Fe2Si3 (space group P-3m1, #164), Al_Fe defect, on 1 of 18 sublattice sites by DFT-PBEsol -> N(E) within ~0.4 eV of EF 0.531 states/eV per atom